DFT results

Task: estimate the r2SCAN result for the (001) surface of Co5Ga4Bi2 (C2/m).
Answer: electron work function 4.0 eV

Q: What does r2SCAN give for MnSc₁₄HfO₂₄ (P-1)?
A: The computed band gap Eg is 2.2 eV.